First-principles data

r2SCAN run on Ga4MnO8 (C2/m), metal: Li finished: lower limit of the electrochemical stability window vs. Li = 3.21 V, first-step Li uptake capacity = 46 mAh/g